Simulation summary

- Zn8IrMg3 (No. 156), Mn incorporated on the Mg sublattice (Mn_Mg) (next to 4 Mg and 12 Zn), 1 in 9: MS-B86bl density of states within about 0.4 eV of the Fermi level 0.256 states/eV per atom, spin polarisation near the Fermi level -16.98 %, net spin moment of the cell 2.579 μB, largest spin moment on one atom 3.669 μB
- PtLaGeSi (No. 11), As incorporated on the Ge sublattice (As_Ge), 1 in 8: AM05 density of states within about 0.4 eV of the Fermi level 0.346 states/eV per atom
- PtCr2WN (No. 123): DFT-PBEsol density of states within about 0.4 eV of the Fermi level 0.941 states/eV per atom, largest spin moment on one atom 0.957 μB
- GaCuHf2 (No. 225), (110)-oriented surface, 4.6 Å film: DFT-r2SCAN work function 4.2 eV
- ordered Mg0.2Hg0.8S0.2Se0.8 (No. 8): DFT-HSE06 theoretical band gap 0.3 eV
- WTa (No. 227), (110)-oriented surface, 4.5 Å film: DFT-HSE06 (remark: doubtful: it includes the strain energy of another functional's geometry) surface energy 3.1 J/m2
- Ni2Fe3Mn (No. 99): PBEsol+DMFT largest lasting moment of a d shell in the paramagnet 3.158 μB, largest instantaneous moment of a d shell 3.419 μB
- ordered InTe0.5S0.5 (No. 8): rev-vdW-DF2 bulk modulus 25 GPa